Simulation summary

At the HSE06 hybrid DFT level, Nb on Ba's site in rhombohedral BaTiO3 [R3m] (remark: a further charge may be stable) shows a highest stable charge of 3 e and a lowest stable charge of 0.00 e.